Calculated properties

Compound & Symmetry & Theory & Elastic constant C$_{44}$ [GPa] & VRH Poisson's ratio & Longitudinal sound velocity v$_l$ (polycrystalline) [km s⁻¹] & Transverse sound velocity v$_t$ of the polycrystalline aggregate [km s⁻¹] & Debye characteristic temperature from elastic data [K] \\
\hline
CaHfO$_2$S & P4/mmm & SevenNet-l3i5 (machine-learned potential) & 34.71 & 0.265 & 6.017 & 3.404 & 436.6 \\